Simulation summary

Within N12, MgHg4STeSe3 (Pm) (remark: doubtful: it includes the strain energy of another functional's geometry) is found to have a mixing enthalpy with respect to R3m MgHg$_{4}$SSe$_{4}$ and R3m MgHg$_{4}$STe$_{4}$ of 10.76 meV atom⁻¹.